We ran rev-vdW-DF2 on the reaction Mo(acac)3(g) + 6 O3(g) → Mo(s) + 9 CO2(g) + 6 CO(g) + 21/2 H2(g) (acac: acetylacetonate) (remark: this method missed its lab check, putting depositions too far uphill) and found that its reaction energy (electronic) is -32.72 eV, its Gibbs reaction energy at 200 °C, all gases at 1 bar each is -46.80 eV, its Gibbs reaction energy at 300 °C, all gases at 1 bar each is -49.28 eV and its Gibbs reaction energy at 400 °C, all gases at 1 bar each is -51.77 eV.
When the reaction NiCp(NO)(g) + 5 SiH2Cl2(g) → NiSi2(s) + CpH(g) + 3 SiCl2(g) + 4 HCl(g) + NH3(g) + H2O(g) is calculated with r2SCAN+rVV10//rev-vdW-DF2 (remark: this method missed its lab check, putting depositions too far uphill), the reaction energy (electronic) is 3.51 eV, the Gibbs reaction energy at 200 °C, all gases at 1 bar each is 1.01 eV, the Gibbs reaction energy at 300 °C, all gases at 1 bar each is 0.45 eV and the Gibbs reaction energy at 400 °C, all gases at 1 bar each is -0.11 eV.
When the reaction Ru(acac)3(g) + SiCl4(g) + 25/2 H2(g) → RuSi(s) + 15/2 C2H4(g) + 4 HCl(g) + 6 H2O(g) (acac: acetylacetonate) is calculated with optB88-vdW//rev-vdW-DF2 (remark: this method missed its lab check, putting depositions too far uphill), the reaction energy (electronic) is 3.06 eV, the Gibbs reaction energy at 200 °C, all gases at 1 bar each is 0.52 eV, the Gibbs reaction energy at 300 °C, all gases at 1 bar each is -0.26 eV and the Gibbs reaction energy at 400 °C, all gases at 1 bar each is -1.00 eV.
We ran r2SCAN+rVV10//rev-vdW-DF2 on the reaction Ru(dmpd)2(g) + 39/2 O2(g) → Ru(s) + 14 CO2(g) + 11 H2O(g) (dmpd: 2,4-dimethylpentadienyl) (remark: this method missed its lab check, putting depositions too far uphill) and found that its reaction energy (electronic) is -79.96 eV, its Gibbs reaction energy at 200 °C, all gases at 1 bar each is -82.32 eV, its Gibbs reaction energy at 300 °C, all gases at 1 bar each is -82.91 eV and its Gibbs reaction energy at 400 °C, all gases at 1 bar each is -83.50 eV.
We ran optB88-vdW//rev-vdW-DF2 on the reaction Ir(CH2CHCH2)3(g) + 21/2 H2(g) → Ir(s) + 9 CH4(g) (remark: this method missed its lab check, putting depositions too far uphill) and found that its reaction energy (electronic) is -10.69 eV, its Gibbs reaction energy at 200 °C, all gases at 1 bar each is -8.23 eV, its Gibbs reaction energy at 300 °C, all gases at 1 bar each is -8.03 eV and its Gibbs reaction energy at 400 °C, all gases at 1 bar each is -7.80 eV.
When the reaction 3 Rh(acac)3(g) + 8 SiH2I2(g) → Rh3Si4(s) + 4 SiI4(g) + 9 CH3CCH(g) + 9 CH2CO(g) + 7/2 H2(g) + 9 H2O(g) (acac: acetylacetonate) is calculated with RPBE//rev-vdW-DF2 (remark: this method missed its lab check, putting depositions too far uphill), the reaction energy (electronic) is 17.00 eV, the Gibbs reaction energy at 200 °C, all gases at 1 bar each is -2.67 eV, the Gibbs reaction energy at 300 °C, all gases at 1 bar each is -6.43 eV and the Gibbs reaction energy at 400 °C, all gases at 1 bar each is -10.15 eV.
We ran rev-vdW-DF2 on the reaction Sc(Me-amd)3(g) + 3/2 [AlI3]2(g) + 3 H2(g) → Al3Sc(s) + 3 CH3CHNCH3(g) + 3 HCN(g) + 9 HI(g) (Me-amd: N,N'-dimethylacetamidinate) (remark: this method missed its lab check, putting depositions too far uphill) and found that its reaction energy (electronic) is 17.78 eV, its Gibbs reaction energy at 200 °C, all gases at 1 bar each is 10.03 eV, its Gibbs reaction energy at 300 °C, all gases at 1 bar each is 8.63 eV and its Gibbs reaction energy at 400 °C, all gases at 1 bar each is 7.25 eV.
When the reaction Rh(EtCp)(cod)(g) + 15 NH3(g) → Rh(s) + 15 HCN(g) + 51/2 H2(g) (cod: 1,5-cyclooctadiene) is calculated with RPBE//rev-vdW-DF2 (remark: this method missed its lab check, putting depositions too far uphill), the reaction energy (electronic) is 30.66 eV, the Gibbs reaction energy at 200 °C, all gases at 1 bar each is 8.81 eV, the Gibbs reaction energy at 300 °C, all gases at 1 bar each is 5.49 eV and the Gibbs reaction energy at 400 °C, all gases at 1 bar each is 2.10 eV.
We ran r2SCAN+rVV10//rev-vdW-DF2 on the reaction Rh(acac)(cod)(g) → Rh(s) + 29/4 C(s) + CO2(g) + 19/4 CH4(g) (acac: acetylacetonate, cod: 1,5-cyclooctadiene) (remark: this method missed its lab check, putting depositions too far uphill) and found that its reaction energy (electronic) is -4.42 eV, its Gibbs reaction energy at 200 °C, all gases at 1 bar each is -7.87 eV, its Gibbs reaction energy at 300 °C, all gases at 1 bar each is -8.51 eV and its Gibbs reaction energy at 400 °C, all gases at 1 bar each is -9.14 eV.
When the reaction 5/8 WSi2(s) + WBr5(g) → 13/8 W(s) + 5/4 SiBr4(g) is calculated with RPBE//rev-vdW-DF2 (remark: this method missed its lab check, putting depositions too far uphill), the reaction energy (electronic) is -1.96 eV, the Gibbs reaction energy at 200 °C, all gases at 1 bar each is -2.05 eV, the Gibbs reaction energy at 300 °C, all gases at 1 bar each is -2.07 eV and the Gibbs reaction energy at 400 °C, all gases at 1 bar each is -2.09 eV.
When the 1:2 reaction of gaseous PtCl₂(CO)₂ and SiH₄ yielding one formula unit of solid PtSi plus SiCl₂(g), 2 CO(g) and 4 H₂(g) is calculated with rev-vdW-DF2 (remark: this method missed its lab check, putting depositions too far uphill), the reaction energy (electronic) is -0.57 eV, the Gibbs reaction energy at 200 °C, all gases at 1 bar each is -3.22 eV, the Gibbs reaction energy at 300 °C, all gases at 1 bar each is -3.71 eV and the Gibbs reaction energy at 400 °C, all gases at 1 bar each is -4.21 eV.
We ran RPBE//rev-vdW-DF2 on the reaction Ti(C6H6)2(g) + 2 Al(CH3)2Cl(g) + 39/2 H2(g) → TiAl(s) + Al(CH3)Cl2(g) + 15 CH4(g) (remark: this method missed its lab check, putting depositions too far uphill) and found that its reaction energy (electronic) is -17.17 eV, its Gibbs reaction energy at 200 °C, all gases at 1 bar each is -10.82 eV, its Gibbs reaction energy at 300 °C, all gases at 1 bar each is -10.12 eV and its Gibbs reaction energy at 400 °C, all gases at 1 bar each is -9.36 eV.
When the reaction TiCl₄(g) + 3 SiH₂Cl₂(g) → TiSi(s) + 2 SiCl₂(g) + 6 HCl(g) is calculated with r2SCAN+rVV10//rev-vdW-DF2 (remark: this method missed its lab check, putting depositions too far uphill), the reaction energy (electronic) is 8.38 eV, the Gibbs reaction energy at 200 °C, all gases at 1 bar each is 5.65 eV, the Gibbs reaction energy at 300 °C, all gases at 1 bar each is 5.12 eV and the Gibbs reaction energy at 400 °C, all gases at 1 bar each is 4.59 eV.
We ran r2SCAN+rVV10//rev-vdW-DF2 on the reaction RhH(PF3)4(g) + SiH4(g) → RhSi(s) + 4 PF3(g) + 5/2 H2(g) (remark: this method missed its lab check, putting depositions too far uphill) and found that its reaction energy (electronic) is 0.91 eV, its Gibbs reaction energy at 200 °C, all gases at 1 bar each is -2.42 eV, its Gibbs reaction energy at 300 °C, all gases at 1 bar each is -3.04 eV and its Gibbs reaction energy at 400 °C, all gases at 1 bar each is -3.66 eV.
We ran optB88-vdW//rev-vdW-DF2 on the reaction 3 Mo(PF3)6(g) + SiH3CH3(g) → Mo3Si(s) + 18 PF3(g) + H2(g) + CH4(g) (remark: this method missed its lab check, putting depositions too far uphill) and found that its reaction energy (electronic) is 8.03 eV, its Gibbs reaction energy at 200 °C, all gases at 1 bar each is -5.57 eV, its Gibbs reaction energy at 300 °C, all gases at 1 bar each is -8.13 eV and its Gibbs reaction energy at 400 °C, all gases at 1 bar each is -10.64 eV.
We ran r2SCAN+rVV10//rev-vdW-DF2 on the reaction 13/15 Al3Ta(s) + TaBr5(g) → 14/15 Ta2Al(s) + 5/3 AlBr3(g) (remark: this method missed its lab check, putting depositions too far uphill) and found that its reaction energy (electronic) is -0.62 eV, its Gibbs reaction energy at 200 °C, all gases at 1 bar each is -1.27 eV, its Gibbs reaction energy at 300 °C, all gases at 1 bar each is -1.39 eV and its Gibbs reaction energy at 400 °C, all gases at 1 bar each is -1.51 eV.
When the reaction 2 CoH(PF3)4(g) + 9 Al(N(CH3)2)3(g) → Co2Al9(s) + 8 PF3(g) + 27 CH3NCH2(g) + 29/2 H2(g) is calculated with optB88-vdW//rev-vdW-DF2 (remark: this method missed its lab check, putting depositions too far uphill), the reaction energy (electronic) is 40.87 eV, the Gibbs reaction energy at 200 °C, all gases at 1 bar each is 7.72 eV, the Gibbs reaction energy at 300 °C, all gases at 1 bar each is 1.92 eV and the Gibbs reaction energy at 400 °C, all gases at 1 bar each is -3.89 eV.
When the reaction 1/2 [CoCl2]2(g) → Co(s) + Cl2(g) is calculated with rev-vdW-DF2 (remark: this method missed its lab check, putting depositions too far uphill), the reaction energy (electronic) is 1.00 eV, the Gibbs reaction energy at 200 °C, all gases at 1 bar each is 0.86 eV, the Gibbs reaction energy at 300 °C, all gases at 1 bar each is 0.83 eV and the Gibbs reaction energy at 400 °C, all gases at 1 bar each is 0.81 eV.
We ran RPBE//rev-vdW-DF2 on the reaction 5/2 [Al(N(CH3)2)3]2(g) + [NiCl2]2(g) → Ni2Al3(s) + 2 Al(N(CH3)2)Cl2(g) + 13/2 HN(CH3)2(g) + 13/2 CH3NCH2(g) (remark: this method missed its lab check, putting depositions too far uphill) and found that its reaction energy (electronic) is 1.47 eV, its Gibbs reaction energy at 200 °C, all gases at 1 bar each is -8.43 eV, its Gibbs reaction energy at 300 °C, all gases at 1 bar each is -10.33 eV and its Gibbs reaction energy at 400 °C, all gases at 1 bar each is -12.21 eV.
We ran rev-vdW-DF2 on the reaction Nb(N(CH3)2)5(g) + 2 SiH3CH3(g) → NbSi2(s) + 5 CH3NCH2(g) + 9/2 H2(g) + 2 CH4(g) (remark: this method missed its lab check, putting depositions too far uphill) and found that its reaction energy (electronic) is 4.04 eV, its Gibbs reaction energy at 200 °C, all gases at 1 bar each is -2.39 eV, its Gibbs reaction energy at 300 °C, all gases at 1 bar each is -3.56 eV and its Gibbs reaction energy at 400 °C, all gases at 1 bar each is -4.72 eV.
We ran optB88-vdW//rev-vdW-DF2 on the reaction Pt(acac)2(g) + H2(g) → Pt(s) + 2 CH3C(O)CHCCH2(g) + 2 H2O(g) (acac: acetylacetonate) (remark: this method missed its lab check, putting depositions too far uphill) and found that its reaction energy (electronic) is 2.39 eV, its Gibbs reaction energy at 200 °C, all gases at 1 bar each is 0.29 eV, its Gibbs reaction energy at 300 °C, all gases at 1 bar each is -0.13 eV and its Gibbs reaction energy at 400 °C, all gases at 1 bar each is -0.54 eV.
When the reaction Ti(N(CH3)2)3Cp(g) + 4 AlH3(N(CH3)3)(g) → Al3Ti(s) + AlCp(g) + 4 N(CH3)3(g) + 3 HN(CH3)2(g) + 9/2 H2(g) is calculated with RPBE//rev-vdW-DF2 (remark: this method missed its lab check, putting depositions too far uphill), the reaction energy (electronic) is -0.41 eV, the Gibbs reaction energy at 200 °C, all gases at 1 bar each is -5.08 eV, the Gibbs reaction energy at 300 °C, all gases at 1 bar each is -6.04 eV and the Gibbs reaction energy at 400 °C, all gases at 1 bar each is -7.00 eV.
We ran r2SCAN+rVV10//rev-vdW-DF2 on the deposition reaction Mo(CO)₆ + 2 SiCl₄ + 4 H₂ → MoSi₂ + 6 CO + 8 HCl (solid MoSi₂, all other species gaseous) (remark: this method missed its lab check, putting depositions too far uphill) and found that its reaction energy (electronic) is 10.06 eV, its Gibbs reaction energy at 200 °C, all gases at 1 bar each is 4.77 eV, its Gibbs reaction energy at 300 °C, all gases at 1 bar each is 3.73 eV and its Gibbs reaction energy at 400 °C, all gases at 1 bar each is 2.71 eV.
We ran rev-vdW-DF2 on the reaction Ta(N(CH3)2)5(g) + 3 AlH3(N(CH3)3)(g) → Al3Ta(s) + 3 N(CH3)3(g) + 5 CH3NCH2(g) + 7 H2(g) (remark: this method missed its lab check, putting depositions too far uphill) and found that its reaction energy (electronic) is 5.82 eV, its Gibbs reaction energy at 200 °C, all gases at 1 bar each is -2.46 eV, its Gibbs reaction energy at 300 °C, all gases at 1 bar each is -3.96 eV and its Gibbs reaction energy at 400 °C, all gases at 1 bar each is -5.47 eV.